{"compound": "PbGe5Si2", "space_group": "Pmm2, orthorhombic", "method": "DFT-PBEsol", "ΘD (elastic) [K]": 315.7}
{"compound": "TaNi2In", "space_group": "Fm-3m, cubic", "method": "DFT-PBEsol", "ΘD (elastic) [K]": 309.2}
{"compound": "Na2InScS4", "space_group": "P-3m1", "method": "DFT-PBEsol", "ΘD (elastic) [K]": 349.2}
{"compound": "CsRbPdH4", "space_group": "Pmmm, orthorhombic", "method": "N12", "ΘD (elastic) [K]": 174.1}